Calculated properties

Calculations on reacted HfCl4 (split into Cl2Hf (on Ta) and 2 × Cl (on Ta)) on bare θ-TaN(0001), ending in Ta (at a coverage of 1.12/nm²) with r2SCAN on r2SCAN+rVV10 geometries (remark: the surface is metastable, as it has a lower form; other products may be lower) yield a work function (WF) of the surface with the adsorbed species of 4.10 eV.

Calculations on V_Ge near the pseudomorphic Ge/Si(001) interface (0.7 Å into the Ge from interface 1, at a site bonded to 2 Ge + 2 Si) with TASK (remark: one site in one model; one charge is only metastable; the same calculation in HSE06 missed its lab check) yield an Et − Ev (0/-1), Ge of -0.10 eV.

Calculations on the reaction of the AlN model cluster Al(OH)2(H2O)-NHAl(OH)2(H2O) with HF2⁻ and NH4⁺ in water that breaks the Al–N bond (3 extra explicit H2O, [preassociated etchant] = 1 M, via initial coordination of the entering group to the metal) with ωB97M-V/SMD//B3LYP-D4 (remark: this method missed its lab check; includes the metal's uptake of water; the metal may hold too few waters; forms with a further bridge, which can be much lower, were left out) yield an electronic energy of the first transition state (Al-F bond formation) relative to the separated reactants of -96.1 kJ/mol.

Calculations on the aqueous conversion of [Cu(C4H5NO4)(H2O)2] (square pyramidal, doublet, ligand bound by 1 amine N and 2 carboxyl O) to [Cu(C4H5NO4)(H2O)4] (octahedral, doublet, ligand bound by 1 amine N and 1 carboxyl O) (balanced by liquid water; ligand, in any protonation state: L-aspartate) with ωB97M-V/SMD//B3LYP-D4 with no outer waters (remark: not checked against measurements) yield a ΔG° at 25 °C of 1.6 kJ/mol.

With PBEsol ΔSCF on r2SCAN geometries, we obtain for Si substituting for Al next to C substituting for O (Si_Al–C_O) in α-Al2O3 [R-3c] (charge -3, atom: Si with 1 C at 1.70 Å and 2 O at 1.80 Å, part of the defect) (remark: such values missed their lab check; the frozen core may make Si's shifts 10 to 20% too large) a ΔEB(Si 2p) relative to Si_Al (q = +1) of -5.94 eV.

Calculations on a C vacancy next to F substituting for C (V_C–F_C) in 4H-SiC (hexagonal and quasi-cubic C sites, net spin 0 μB at charge +1 and 1 μB at charge 0, metastable configuration at charge 0) with HSE06 (remark: it has rearranged away from the named sites; such energies were too low in their lab check) yield a vertical luminescence energy for conduction-band electron capture, initial defect charge +1 of 0.31 eV, a vertical photoionisation energy for electron release from charge state 0 of 1.27 eV, a vertical PL energy, valence band hole captured by the defect at q = 0 of 1.87 eV and an optical ionization energy (vertical) for hole detrapping from charge +1 of 2.83 eV.

With DD-PBE0 on HSE06 geometries, we obtain for Os substituting for Al (Os_Al) in 2H-AlN (charge -2, spin 3/2, about C3v symmetry, nucleus: Al with 4 N at 1.87 to 1.90 Å, 5.22 Å from the atom with the most spin, mean of 6 alike) (remark: the isotropic part lacks core polarization) an isotropic hyperfine parameter a for ²⁷Al of 3.14 MHz and an axial part b of the aluminum-27 hyperfine interaction (A∥ = A_iso + 2b) of 0.28 MHz.

With r2SCAN+rVV10//rev-vdW-DF2, we obtain for the reaction Cu(dmap)2* → Cu(CH3N(CH3)CH2C(CH3)O)(dmap)* + H* on Al-terminated θ-CuAl2(001) precovered with 15.9 Al per nm² (1.83 nm² cell, dmap: 1-dimethylamino-2-propoxide) (remark: the same calculation in rev-vdW-DF2 missed its lab check on clean surfaces' barriers; the clean surface was searched harder than the layer; it binds differently on the clean surface) a ΔEa,app (covered − clean), with gas-phase reference states of 0.45 eV.

Calculations on Ga substituting for Zr next to Ga substituting for Zr (Ga_Zr–Ga_Zr) in monoclinic ZrO2 [P21/c] (charge -1, spin 1/2, about C1 symmetry, nucleus: Ga with 6 O at 1.93 to 2.07 Å, part of the defect, 1.98 Å from the atom with the most spin) with r2SCAN on HSE06 geometries (remark: this charge is never the stable one) yield an e²qQ/h for ⁶⁹Ga of 15.0 MHz and a spin density integrated over the atom's Voronoi cell of -0.008 electrons.

With binary-encounter-Bethe (BEB) theory on G0W0 levels//ωB97X-D3(BJ), we obtain for gaseous GeMe3(iPr) (name: isopropyltrimethylgermane) (remark: this method missed its lab check) a maximum total ionisation cross section by electron impact of 22.7 Å².

With r2SCAN ΔSCF on r2SCAN+rVV10 geometries, we obtain for an O atom (in C2H6O2Sb; bonded to C and Sb; accepting an H bond from O) of the adsorbed product of the step O-Sb(OEt)2* + H2O → O-Sb(OH)(OEt)* + EtOH (earlier: Sb(OEt)3 binds at O-H and loses OEt as EtOH) on low-cristobalite SiO2 (101) facet terminated by single silanols at 4.9/nm² (at a coverage of 0.61/nm²) (remark: its lab check passed, but had no case like this; the product may have lower forms; less sure, as electrons probably drifted into a level that the hole pulls down) an O 1s binding energy (referenced to the vacuum level of the adsorbate-free surface, calibrated to one measured line) of 537.63 eV, an O 1s binding energy shift relative to the substrate peak of -0.34 eV and a screening component of the substrate-referenced oxygen 1s binding-energy shift of -0.66 eV.

With harmonic transition-state theory on rev-vdW-DF2, we obtain for the reaction IrF6* → IrF5* + F* on Si-terminated IrSi(011) (axes b < a < c) precovered with 3.8 N(CH3)2 per nm² (1.57 nm² of surface per periodic cell) (remark: this method missed its lab check on clean surfaces' barriers; the layer rearranges into a higher form than its reference, and a lower one may exist; may be too fast, as any rise to the separated fragments isn't counted) a decadic logarithm of the forward rate coefficient in s⁻¹ at 200 °C of 7.6, a decadic logarithm of the forward rate coefficient in s⁻¹ at 300 °C of 8.5 and a decadic logarithm of the forward rate coefficient in s⁻¹ at 400 °C of 9.0.

Calculations on solute Sb atoms in RuSi [Pm-3m] (rich limits from the elemental reference phases or the onset of spontaneous vacancy formation, neglecting secondary compound phases) with optB86b-vdW on r2SCAN geometries (remark: the same calculation in r2SCAN missed its lab check; may not be converged with the cell's size; this route is in doubt) yield an activation energy for Ru-vacancy-mediated diffusion at equilibrium under Ru-rich conditions, referenced to the most stable site of 7.37 eV and an activation energy for Ru-vacancy-mediated diffusion at equilibrium under Si-rich conditions, referenced to the most stable site of 5.57 eV.

Calculations on a surface S atom (bonded to 2 H and Zn; donating an H bond to Br, donating an H bond to S; level with the adsorbate-free surface's top heavy atom) beside reacted HBr (split into Br (on Zn) and H (on S)) on zinc-blende ZnS(110) with one H2S per outermost Zn, two thirds intact and one third as SH + H (at a coverage of 0.82/nm²) with HSE06 ΔSCF on r2SCAN+rVV10 geometries (remark: its lab check passed, but had no case like this; the surface is metastable, as it has a lower form; other products may be lower) yield a S 2p3/2 binding energy (referenced to the vacuum level of the adsorbate-free surface, calibrated to one measured line) of 168.46 eV and a S 2p3/2 binding energy shift relative to the substrate peak of 2.10 eV.

With r2SCAN+rVV10, we obtain for a surface Ir atom (bonded to 9 Ir, and to Ta of the adsorbate; 0.1 Å above the adsorbate-free surface's top heavy atom) beside intact adsorbed Ta(NtBu)(NEt2)3 on clean Ir(111) (at a coverage of 0.63/nm²) a shortest Ir-Ir bond distance of 2.68 Å, an Ir-Ir bond length (max) of 2.87 Å and a bond length between surface Ir and adsorbate Ta of 2.54 Å.

With r2SCAN+rVV10, we obtain for initially bare rutile SnO2(110), after replacing 0.8 O per nm² by S (simulation cell with a 1.29 nm² cross-section parallel to the surface) (remark: from a provisional projection; sensitive to the slab's thickness) a mean ICOHP for S-Sn pairs where the added S binds to 2 Sn of -5.43 eV and a mean S-Sn bond order (ICOBI) for added S bonded to 2 Sn of 0.80.

With PBEsol on r2SCAN+rVV10 geometries, we obtain for the anatase polymorph of TiO2 with 4 Zn and 8 Sb incorporated substitutionally at Ti sites for every 12 formula units (lowest-energy ordering found, mechanically free, monoclinic Cm, ideal anatase axes chosen so that a ≤ b) (remark: not checked against measurements) an average BEC of Sb along a of 4.96 e, a bb component of the Born effective charge tensor averaged over Sb sites of 4.67 e, a mean cc component of the Born effective charge tensor of Sb of 4.62 e, an average BEC of Zn along a of 2.36 e, a bb component of the Born effective charge tensor averaged over Zn sites of 2.54 e and a mean cc component of the Born effective charge tensor of Zn of 2.47 e.

Calculations on Mg substituting for Ga next to Al substituting for Ga (Mg_Ga–Al_Ga) in beta-Ga2O3 (charge 0, spin 1/2, on the Ga site with 6 O at a mean 2.00 Å and the Ga site with 6 O at a mean 2.00 Å, about C1 symmetry, nucleus: Ga with 4 O at 1.81 to 1.93 Å, 1.93 Å from the atom with the most spin) with HSE06 (remark: the isotropic part lacks core polarization) yield a Fermi contact term for ⁶⁹Ga of -72.9 MHz and a b(⁶⁹Ga) (axial hf term, A∥ = a + 2b) of 2.10 MHz.

Calculations on an Y vacancy next to Zr substituting for Y (V_Y–Zr_Y) in cubic Y2O3 (charge -1, spin 1/2, on the Y site with 6 O at a mean 2.28 Å and the Y site with 6 O at a mean 2.28 Å, about C1 symmetry, nucleus: Zr with 6 O at 1.98 to 2.28 Å, part of the defect, 5.71 Å from the atom with the most spin) with r2SCAN on HSE06 geometries (remark: this charge is never the stable one; the isotropic part lacks core polarization; in a test radical the isotropic part was over 25% off the all-electron value) yield an anisotropic component (A∥ − A_iso)/2 of the ⁹¹Zr hyperfine tensor of -0.03 MHz.

Calculations on the band of the O-H stretch of OH bonded to Ga and In (one mode per cell) at the reacting site before the step O-H* + MoO2Cl2 → O-MoO2Cl* + HCl on amorphous InGaZnO4 surface with 6.9 OH groups per nm² (cell covering 1.2 square nanometres) with PBEsol (remark: such values missed their lab check in r2SCAN+rVV10; one small patch, and a learned potential made the glass) yield a harmonic frequency of 3670 cm⁻¹.

With r2SCAN+rVV10, we obtain for a Si•(Si₂Ge) dangling bond near the HfO2/SiO2/Si0.75Ge0.25(001) interface with the Si0.75Ge0.25 held to the Si in-plane lattice (0.4 Å into the Si0.75Ge0.25 from interface 1, the upper (001) face of Si0.75Ge0.25 against SiO2, total charge 0, reaction: Si• + H2 → Si-H + H) (remark: one path at one site in one model; the same calculation in HSE06 missed its lab check) a ΔE_rxn (separated reactants → separated products) of 1.18 eV.

Calculations on an O atom (bonded to 1 In and 3 Zn; 2.74 Å from the defect) at interstitial H (charge -1; as H on metal; nearest metals Zn at 1.6 Å, Zn at 1.9 Å, In at 2.2 Å, Zn at 3.0 Å and In at 3.4 Å) in amorphous In-Zn oxide (In:Zn = 1:2) with r2SCAN (remark: such values missed their lab check; a learned potential made the glass; usually not the lowest form at this charge) yield a ¹⁷O quadrupole coupling constant (C_Q) of 3.28 MHz and an electric field gradient asymmetry parameter of 0.13.

With r2SCAN, we obtain for an O atom (bonded to 1 In, 1 Ga and 1 Zn; 2.33 Å from the defect) at interstitial H (charge +1; as a hydroxyl; nearest metals Zn at 2.3 Å, In at 2.4 Å, In at 2.6 Å, In at 2.7 Å and In at 3.5 Å) in amorphous phase of In-Ga-Zn-O with 3:2:1 cation stoichiometry (remark: such values missed their lab check; a learned potential made the glass) a ¹⁷O quadrupole coupling constant (C_Q) of 4.87 MHz and an electric field gradient asymmetry parameter of 0.25.

Calculations on the H interstitial next to Mg substituting for B (H_i–Mg_B) in c-BN (charge -2, Cs symmetry, local vibrational mode: the highest of 3, mainly a stretch of B-H) with r2SCAN (remark: rough, as the stretch pulls hard on its neighbours) yield a harmonic vibrational frequency of 2834 cm⁻¹, a harmonic vibrational frequency of the deuterated defect (H → D) of 2048 cm⁻¹ and a harmonic vibrational wavenumber after ¹¹B → ¹⁰B isotope substitution at a site 1.16 Å from the H of the defect of 2839 cm⁻¹.